First-principles data

crystal	space group	functional	modulus of rigidity (Hill average) [GPa]	Hill-averaged Young's modulus [GPa]	Poisson's ratio νH in the Hill approximation	isotropic aggregate VP [km/s]	polycrystalline shear wave velocity [km/s]	ΘD (elastic) [K]
orthorhombic FeCoPtAu5	Pmm2, No. 25	PET-OMat-S (machine-learned potential)	28.22	79.60	0.410	3.346	1.304	174.0